DFT-PBE run on TaWSi4 [Cmmm] (remark: doubtful: it includes the strain energy of another functional's geometry) finished: formation energy from the elements = -0.4 eV per atom